Simulation summary

Calculations on iridium incorporated on the ruthenium sublattice in Ba2LaRuO6 (space group R-3, No. 148) (25% Ir) with GGA-PBE (remark: doubtful) yield a total spin moment per cell of 11 μB. Calculations on a SnSiO4(010) slab (space group Cmmm, No. 65) (13.0 Å film) with r²SCAN yield a theoretical band gap of 1.85 eV.